Computed values

## HfMn2P2 (I4/mmm), (100) slab, thickness t = 3.8 Å
DFT (r2SCAN) results
surface energy per unit area: 1.09 J m-2

## β-LiSn (I4_1/amd), (001) slab, thickness t = 17.1 Å
optB86b-vdW results
mean density of states in a window of roughly ±0.2 eV centred on EF: 0.413 states/eV per atom

## VNi3Se4 (P-43m), neutral Se vacancy, 32-atom cell, from the pure elements
OFR2 results
remark: doubtful: it includes the strain energy of another functional's geometry
E_f: 3.17 eV

## Ni6MnFe5 (Cm)
SevenNet-0 (machine-learned potential) results
G_Hill: 50.15 GPa
Hill-averaged Young's modulus: 133.1 GPa
maximum zone-centre phonon frequency ω_max of the modelled cell: 295.6 cm^-1
polycrystalline Poisson's ratio ν (Hill average): 0.327
longitudinal sound velocity vl (polycrystalline): 4.770 km/s
transverse elastic wave velocity in the polycrystal: 2.421 km/s

## Pt4Pd3Sb (I4/mmm), (100) slab, thickness t = 9.9 Å
DFT (PBEsol) results
mean density of states in a window of roughly ±0.2 eV centred on EF: 1.074 states/eV per atom

## Ag6NiRh2Au3 (Cmmm)
DFT (r2SCAN) results
bulk modulus K: 135 GPa

## Mg9LaSc2 (C2/m)
hybrid DFT (HSE06) results
mean density of states in a window of roughly ±0.4 eV centred on EF: 0.677 states/eV per atom

## CuAlSe2 (P4_2/m), (101) slab, thickness t = 4.2 Å
HSE12 results
computed band gap: 3.07 eV
observed: bulk CuAlSe2 (chalcopyrite, I-42d): band gap 2.67 eV

## AgNiO2, (001)-oriented slab, ≈7-Å-thick layer with the outermost Ag substituted by Au, indices in the ordered crystal's lattice basis
DFT (r2SCAN) results
mean density of states in a window of roughly ±0.2 eV centred on EF: 0.213 states/eV per atom
spin polarisation in the vicinity of the Fermi level: 40.53 %
largest single-site spin moment (m_max): 0.988 μ_B

## Ba3LaTa2O9 (P-3m1), Ti_Ta defect, substituted fraction x = 1/6
hybrid DFT (HSE06) results
ΔE_sub: -1.83 eV

## IrAs3 (Im-3)
hybrid DFT (HSE06) results
computed largest energy gap near the Fermi level: 0.781 eV
computed E_gap (HOMO-LUMO): 0.781 eV

## ordered Sc0.2In0.8N (Cm), Si_In defect (site 4 of 4), substituted fraction x = 1/12
DFT (r2SCAN) results
unit-cell edge length a: 11.53 Å
unit-cell parameter b: 3.488 Å
c-axis lattice parameter: 8.521 Å
average distance from the impurity site to the 4 nearest atoms: 1.791 Å
volume change per atom: -3.012 %

## Zn2OSe (I-42d)
SevenNet-l3i5 (machine-learned potential) results
G_Hill: 27.15 GPa
Hill-averaged Young's modulus: 73.61 GPa
C11: 105.0 GPa
C12: 72.13 GPa
C13: 76.51 GPa
C33: 105.7 GPa

## TiRhGe (P6_3/mmc), (11-20) slab, thickness t = 8.6 Å
hybrid DFT (HSE06) results
remark: doubtful: it includes the strain energy of another functional's geometry
surface energy per unit area: 1.87 J m-2

## CsRbSn4Br10 (I422)
DFT (r2SCAN) results
cell volume per atom: 34.8 Å³ per atom

## HRhS2 (Pmn21), sheet, 3 layers
rVV10 results
cleaving energy: 0.43 J m-2

## Ni4Al, (001)-oriented slab, thickness ≈ 7 Å, Mo substituted for the outermost Al
hybrid DFT (HSE06) results
mean density of states in a window of roughly ±0.2 eV centred on EF: 0.431 states/eV per atom

## Y5N (R-3m), (11-20) slab, thickness t = 6.9 Å
DFT (r2SCAN) results
work function Φ: 2.98 eV

## Ga7AlAs8 (Cm), neutral As-on-Ga antisite (site 3 of 7), 48-atom cell, from the pure elements
DFT (LDA) results
remark: doubtful: it includes the strain energy of another functional's geometry
E_f: 2.14 eV

## Sc2ZrPd (P4/mmm), (110) surface, 4.6 Å film
DFT (PBEsol) results
work function Φ: 3.44 eV

## RuBr3 (P63/mcm), neutral Br vacancy, 24-atom cell, Ru-rich
rev-vdW-DF2 results
remark: doubtful: it includes the strain energy of another functional's geometry
E_f: 1.82 eV

## TaRhCu3Ni (R3m)
rMS-RPBEl results
cell volume per atom: 12.4 Å³ per atom

## Rb2TiCl4Br2 (I4/mmm), (101) slab, thickness t = 11.7 Å
DFT (LDA) results
remark: doubtful: it includes the strain energy of another functional's geometry
surface energy per unit area: 0.11 J m-2

## ZrTaNi4 (F-43m)
DFT (LDA) results
computed band gap: 0.00 eV